First-principles data

crystal	symmetry	case	theory	calculated lowest direct bandgap [eV]
Pb2TiSnO6	Pmm2	+1% uniaxial strain along [100], other dimensions held	r2SCAN	2.639